Simulation summary

With r2SCAN0, we obtain for Ag₄Zn₂Si₂Se₃S₅ [#1] (under uniaxial strain of +4.5% in the [100] direction) a computed Eg^dir of 3.430 eV.

Calculations on In₂Al₃As₃Bi₂ [#44] (at the lattice parameters of In₂Al₃As₃Sb₂) with HSE06 yield a computed Eg^dir of 0.434 eV.